| formula | space group | system | theory | surface energy σ [J/m²] |
|---|---|---|---|---|
| Zr2W3Si | P4332 | (311) surface | r²SCAN | 2.53 |
| NbW<sub>9</sub> | R-3m | (0001) face | r²SCAN | 3.58 |